Simulation summary

With r²SCAN ΔSCF on r²SCAN+rVV10 geometries, we obtain for an N atom (bonded to 2 H and N, and to Al of the surface) of intact adsorbed N2H4 on bare, unpassivated (0001) surface of the α polymorph of Al2O3 (surface concentration Γ = 0.73 nm⁻²) (remark: not checked against measurements) a N 1s CLS vs. the N site with 2 H and one N as bonded neighbors in gas-phase N2H4 of 1.23 eV, a ΔBE_initial-state(N 1s) vs. N bonded to 2 H and N in N2H4(g) of 2.53 eV and a final-state contribution to the N 1s core-level shift relative to N bonded to 2 H and N in gas-phase N2H4 of -1.30 eV.
With RPBE, we obtain for Ta_4 cluster on the clean Ti-terminated TiN(111) surface (best structure from the search, no reaction with the substrate) (remark: the same calculation in r2SCAN+rVV10 missed its lab check; the slab's magnetism may be an artefact) a ΔE per atom relative to bulk metal of 0.97 eV, a cluster binding energy per atom with respect to atoms in vacuum (> 0 if bound) of 6.51 eV and an energy to split into supported clusters of 2 and 2 atoms of 1.34 eV.
Calculations on the polar Pca2₁ phase of HfO2 with 6.25 cat.% Si ((001) epitaxial film, biaxial strain of -3%, alloy modelled by one Hf30Si2O64 SQS, spatially uniform switching where the spacer layers turn polar and the polar layers turn into spacers) with r²SCAN+rVV10 yield a VTS per cation of 31.49 Å3 and a computed band gap (at the transition state) of 4.88 eV.
With r2SCAN, we obtain for Er on Zn's site in ZnInGaO4 (R3m) (ordered model, charge +1) a nearest-neighbor Er–O distance (4 O atoms) of 2.12 Å, an Er–O bond-stretching stiffness for each of the 4 O atoms closest to Er of 10.1 eV/Å², an Er–O distance (5th nearest O atom) of 2.38 Å and a spring constant along the line from erbium to the 5th closest oxygen atom of 1.6 eV/Å².